At the SevenNet-0 (machine-learned potential) level, Mg2TiVIr2Zn2 (Pmn21) (2 + 2 superlattice) shows a bulk modulus of 123 GPa.
According to PET-OMAD-S (machine-learned potential), Ba2CaMgPb2 (Pmc21) (1 + 1 superlattice) has a volume of 35.0 Å³ per atom.
According to HSE06+D3, a sheet of Bi2 Po3 (parallel-stacked bilayer, Po on top of Po) has a calculated smallest direct gap of 0.751 eV and a binding energy of the two layers of 0.194 J/m².
At the r2SCAN meta-GGA level, SrMg2As2 (I4/mmm) shows a volume of 24.4 Å³ per atom.
According to DFT (PBEsol), Bi1 Lu1 O4 (C2/c) (remark: doubtful) has a static dielectric constant of 24.5.
At the r2SCAN meta-GGA level, Au1 Cu1 In2 Pt4 (P4/mmm) (periodic 1/1 multilayer) shows a formation energy of -0.39 eV per atom.
According to DFT (PBEsol), Ga2 S1 Se2 (I41md) has a calculated band gap of 1.77 eV.
According to PET-OMat-S (machine-learned potential), Al1 Co2 Ga1 Ge2 (Pmc21) (periodic 1/1 multilayer) has a shear modulus (Hill average) of 59.21 GPa, a Young's modulus (Hill average) of 151.2 GPa, a highest zone-centre vibration of the computed cell of 362.2 cm⁻¹, a Poisson's ratio (Hill average) of 0.277, a longitudinal speed of sound in a polycrystal of 5.337 km/s and a transverse speed of sound in a polycrystal of 2.963 km/s.
At the DFT (PBEsol) level, Br2 Cl4 Cs1 Rb1 (R-3m) (periodic 2/2 multilayer) shows a mean electron effective mass of 0.93 electron masses.
According to r2SCAN meta-GGA, Au10 Cr1 Ti1 (Pmmm) (periodic 1/1 multilayer) has a volume of 17.3 Å³ per atom.
At the DFT (PBEsol) level, Al1 K1 Sb1 (C2/m) shows a mean electron effective mass of 0.32 electron masses.
According to r2SCAN meta-GGA, Bi1 Cd2 Cs1 Rb1 Sb1 (Pmm2) (periodic 1/1 multilayer) has a volume of 37.0 Å³ per atom.
According to r2SCAN meta-GGA, Ca1 S1 Se1 Y1 (P4mm) (periodic 2/2 multilayer) has a formation energy of -2.25 eV per atom.
According to PBEsol+DMFT, Co1 Fe2 Ga1 (F-43m) has a largest lasting moment of a d shell in the paramagnet of 2.439 μB and a largest instantaneous moment of a d shell of 2.687 μB.
According to PET-OMat-S (machine-learned potential), Al1 Ga1 Pt2 Rh1 (Cmmm) (periodic 2/2 multilayer) has a formation energy of -0.71 eV per atom.
According to PET-MAD-S 1.6 (machine-learned potential), Ca3MgN (Pm-3m) has a formation energy of -0.49 eV per atom.
At the WC level, Fe1 Rh1 Ti2 (Fm-3m) shows a net magnetic moment of 0.13 μB per atom.
At the HSE06 hybrid DFT level, Mo2 Nb3 Ta1 Ti1 (R-3m) (periodic 2/2 multilayer) shows a volume of 16.9 Å³ per atom.
At the HSE06 hybrid DFT level, In1 K1 O2 (P63/mmc) shows a lattice constant a of 3.309 Å, a lattice constant c of 12.27 Å, a density of 5.308 g/cm³, a mean distance to the nearest neighbour of 2.345 Å and a mean distance from In to its 6 nearest neighbours of 2.220 Å.
According to MACE-MPA-0 (machine-learned potential), Au1 Cd1 Y4 Zn2 (Pmm2) (periodic 1/1 multilayer) has a volume of 24.0 Å³ per atom.
According to PET-OMat-S (machine-learned potential), Al1 Co4 Nb1 (F-43m) (periodic 1/1 multilayer) has a formation energy of -0.24 eV per atom.
According to r2SCAN meta-GGA, Ge1 Si6 Sn1 (I-4) (periodic 3/3 multilayer) has a hole mass (harmonic mean over directions) of 0.193 m_e.
At the r2SCAN+rVV10 level, Al1 Ni1 Pd1 Ti1 (F-43m) (remark: doubtful: it includes the strain energy of another functional's geometry) shows a formation energy of -0.67 eV per atom.
At the PET-MAD-S 1.6 (machine-learned potential) level, OsAl2 (Pnma) shows a volume of 14.0 Å³ per atom.
At the DFT-LDA level, Co2 Ir1 Mo4 Rh1 (P4/mmm) (periodic 1/1 multilayer) shows a density of states within about 0.4 eV of the Fermi level of 0.730 states/eV per atom.
According to DFT-LDA, Fe1 Ir1 Ti2 (Fm-3m) (remark: doubtful: it includes the strain energy of another functional's geometry) has a formation energy of -0.70 eV per atom.
According to r2SCAN meta-GGA, Ag4Au2InSn (P3m1) (2 + 2 superlattice) has a density of states within about 0.4 eV of the Fermi level of 0.303 states/eV per atom.
According to WC, Ga1 In1 O2 P2 Zn2 (Pm) (periodic 1/1 multilayer) has a density of states within about 0.4 eV of the Fermi level of 0.109 states/eV per atom.
At the r2SCAN meta-GGA level, C1 Hf3 N1 Zr3 (P3) (periodic 1/1 multilayer) shows a density of states within about 0.4 eV of the Fermi level of 0.668 states/eV per atom.
At the RPA@r2SCAN level, Al1 Be4 Ir1 (F-43m) shows a formation energy of -0.61 eV per atom.
At the r2SCAN meta-GGA level, Ga1 Ti2 Zn3 (R-3m) shows a volume of 14.9 Å³ per atom.
According to rSCAN, Au1 Hf1 Sc2 (P4/mmm) has a density of states within about 0.4 eV of the Fermi level of 1.058 states/eV per atom.